DFT results

Crystal	Case	Theory	Remark	Ir 4f7/2 BE (vs. EF, one-point calibration to experiment) [eV]	Ir 4f7/2 binding energy shift relative to the substrate peak [eV]
clean Ir(111)	surface Ir atom (bonded to 9 Ir, and to Cl and W of the adsorbate; 0.1 Å above the adsorbate-free surface's top heavy atom) beside intact adsorbed WOCl4, 0.98 nm⁻² coverage	PBEsol ΔSCF on r²SCAN+rVV10 geometries	its lab check passed, but had no case like this; partly dissociated, with a bond stretched by over 18%; at best metastable, as a reacted form is lower	60.59	-0.21